Calculated properties

When AcCa2P2 [#139] is calculated with r2SCAN, the volume per atom is 27.9 Å³ per atom.